{"compound": "CdN6", "space_group": "C2", "method": "DFT (PBEsol)", "remark": "doubtful", "hole effective mass m_h* harmonically averaged over directions [mₑ]": 2.752}